Computed values

interstitial F at the coincidence interface of tetragonal MoSi2(110) with N-terminated WC-type TaN(0001), most stable interstitial site, one solute atom per 0.71 nm², matched at 4:9 surface cells, rotated by 0.1°, TaN strained by 2.8% and 2.5% by r2SCAN (remark: not checked against measurements; an idealized interface, with no sites tried inside the TaN) -> interstitial segregation energy with respect to bulk MoSi2 (negative if segregation is exothermic) -4.93 eV